r²SCAN predicts that a Zn atom (neighbours O at 1.97, 2.03, 2.06 and 2.16 Å; H at 1.71 Å; nearest metal In at 2.99 Å; 1.71 Å from the defect) at interstitial H (charge -1; as H on metal; nearest metals Zn at 1.7 Å, In at 1.8 Å, Zn at 2.9 Å, In at 3.2 Å and Ga at 3.3 Å) in low-density a-InGaZnO4 model with ρ = 4.75 g·cm⁻³ (remark: such values missed their lab check; a learned potential made the glass; usually not the lowest form at this charge; the sign means little, as η is near 1) has a quadrupole coupling C_Q of ⁶⁷Zn of -14.7 MHz and a field-gradient asymmetry η of 0.98.